Simulation summary

At the ωB97X-D3(BJ) level, gaseous NbF5(OMe2) (name: (dimethyl ether)pentafluoroniobium) shows a maximum F-Nb-O angle of 179 °.